{"compound": "Al2Ga2As3P", "space_group": "Fmm2", "method": "GFN1-xTB (tight binding)", "volume [Å³/atom]": 22.5}
{"compound": "Ti2SiGeO8", "space_group": "Immm", "method": "DFT-PBEsol", "theoretical band gap [eV]": 1.18}
{"compound": "body-centered cubic Ta", "method": "DFT-PBE", "lattice constant a [Å]": 3.316, "lab value": "a = 3.3 Å (bcc, 298 K)"}
{"compound": "half-Heusler BiPtY", "system": "V_Pt^{0}, relative to the pure elements, supercell of 24 atoms", "method": "DFT-r2SCAN", "formation energy [eV]": 1.78}